Computed values

ordered SrHf0.5Ti0.5O3 (Fm-3m, no. 225) was studied in vdW-DF-C09 (remark: doubtful: the cell and its end members may not have kept one structure), where its energy of mixing from SrTiO3 and SrHfO3 in the Pm-3m structure equals 4.935 meV/atom.